According to HSE06, La replacing Zr in C15 ZrCo2 (on 1 of 8 sublattice sites) (remark: doubtful: it includes the strain energy of another functional's geometry) has a substitutional energy of 1.2 eV.
At the HSE06 level, the (110) surface plane of Ir3Ni (No. 47) (8.7 Å thick film) shows a vacuum work function of 5.4 eV.
According to LDA, Zr replacing Ti in TiPtSi (No. 62) (on 1 of 8 sublattice sites) (remark: doubtful: it includes the strain energy of another functional's geometry) has a substitutional energy of -0.3 eV.
According to BLYP, the (110) surface plane of CrRh4 (No. 87) (12.6 Å thick film) has a calculated VBM–CBM gap of 0.0 eV.
According to HISS, the (001) surface plane of CaCu2In (No. 51) (7.2 Å thick film) has a density of states N(E) averaged over approximately EF ± 0.2 eV of 0.506 states/eV per atom.
According to r2SCAN+D3(BJ), Ca4BiSb3Se8F4 (I4mm) has a ρ_calc of 5.292 g cm⁻³, a mean distance to the closest neighbouring atom of 2.546 Å, an a-axis length of 5.638 Å, a c-axis lattice parameter of 28.48 Å, a mean separation ⟨d⟩ between bismuth and its 5 closest neighbors of 2.819 Å and a mean separation ⟨d⟩ between antimony and its 5 closest neighbors of 2.793 Å.
According to SevenNet-0 (machine-learned potential), a neutral vacant N site (next to 2 Al and 4 Sc) in YSc4AlN6 (No. 8) (24-atom simulation cell, with respect to the elemental phases) has a formation enthalpy of 3.3 eV.
According to LDA, the (100) surface of CaNi2P4 (Fddd) (6.4 Å film) has a vacuum work function of 4.5 eV.
At the DD-RSH-CAM level, delafossite CuAlO2 (No. 166) shows a calculated maximum bandgap in the neighbourhood of the Fermi energy of 4.548 eV and a calculated HOMO-LUMO gap of 4.548 eV.
At the LDA+SOC level, FeCuSb2Te2 (No. 26) (remark: not the ground state) shows a calculated VBM–CBM gap of 0.0 eV.
At the r2SCAN+SOC level, CaMgIn (No. 62) shows a density of states N(E) averaged over approximately EF ± 0.4 eV of 0.566 states/eV per atom.
According to r2SCAN, Pb replacing In (site 5 of 8) in In8N5P3 (No. 6) (on 1 of 16 sublattice sites) has an a-axis length of 6.566 Å, a lattice constant b of 3.789 Å, a c-axis lattice parameter of 12.38 Å, an average distance from the dopant site to its 3 nearest neighbors of 2.367 Å and a lattice volume change on a per-atom basis of 1.442 %.
According to MACE-MPA-0 (machine-learned potential), the (101) surface of Ti4CuBi2 (I4/mcm) (4.4 Å film) has a surface energy per unit area of 1.2 J/m2.
According to PBEsol, the (100) surface plane of YScSi (No. 139) (8.3 Å thick film) has a density of states N(E) averaged over approximately EF ± 0.2 eV of 1.412 states/eV per atom.
According to TASK, a (001) film of MnGaSn (about 12 Å thick) has a density of states N(E) averaged over approximately EF ± 0.2 eV of 0.401 states/eV per atom, a spin polarization P close to the Fermi level of -31.48 % and a maximum local spin moment of 3.679 μB.
At the LDA level, a (100)-oriented slab of V5GaAl2 (t_film ≈ 9 Å, surface ∥ parent {110}_tet, In replacing the outermost Al) shows a density of states N(E) averaged over approximately EF ± 0.2 eV of 0.901 states/eV per atom.
According to r2SCAN+SOC, Sr2Au2Ge3 (No. 63) (remark: doubtful: it includes the strain energy of another functional's geometry) has an enthalpy of formation of -0.6 eV per atom.
According to HSE06, GeB2O3F2 (No. 8) has a calculated VBM–CBM gap of 6.6 eV.
At the PBEsol level, Ti2Mn4Al3 (No. 164) shows a density of states N(E) averaged over approximately EF ± 0.4 eV of 0.727 states/eV per atom, a spin polarization P close to the Fermi level of -53.25 % and a maximum local spin moment of 1.467 μB.
At the PBEsol level, the (110) surface plane of Cd2ZnSSe2 (No. 36) (6.2 Å thick film) shows an IP of 5.6 eV.
According to MACE-MPA-0 (machine-learned potential), the (001) surface plane of YAP (YAlO3) (5.2 Å thick film) has a surface energy per unit area of 1.2 J/m2.
According to AM05, Mn2AgAuCu2Al2 (No. 115) has a net magnetization of 0.9 Bohr magnetons per atom.
At the HSE06 level, IrCo2 (P-6m2) (remark: not the ground state; doubtful: it includes the strain energy of another functional's geometry) shows an enthalpy of formation of 0.0 eV per atom.
At the PBEsol+DMFT level, Pt replacing Mn (5-fold site) in eta-Mn3N2 (on 1 of 24 sublattice sites) shows a largest local d moment surviving at long times in the paramagnet of 4.456 μB and a max. instantaneous d moment of 4.522 μB.
According to rev-vdW-DF2, the (110) surface plane of Sr5Ca2 (No. 12) (10.6 Å thick film) has a vacuum work function of 2.5 eV.
According to PBEsol, a (001)-oriented slab of IrPt (around 8 angstroms thick, outermost iridium swapped out for cobalt) has a net magnetization of 0.6 Bohr magnetons per atom.
At the r2SCAN level, Ti2Ni2Sn (No. 136) shows a density of states N(E) averaged over approximately EF ± 0.4 eV of 0.534 states/eV per atom.
At the r2SCAN level, Al replacing Ga in Sc2Cu3Ga (No. 166) (on 1 of 4 sublattice sites) shows a density of states N(E) averaged over approximately EF ± 0.4 eV of 0.663 states/eV per atom.
According to PBEsol, Zn3CdSe4 (No. 38) has a volume of 25 Å^3/atom.
According to HSE06, the (010) surface plane of Au9Sn (No. 12) (4.2 Å thick film) (remark: doubtful: it includes the strain energy of another functional's geometry) has a surface energy per unit area of 0.9 J/m2.
At the HSE06 level, the (001) surface of WAg (Cmme) (9.3 Å film) shows a density of states N(E) averaged over approximately EF ± 0.2 eV of 0.468 states/eV per atom.
At the HSE06 level, the (100) surface plane of RuNi4Al5 (No. 12) (11.8 Å thick film) shows a vacuum work function of 4.2 eV.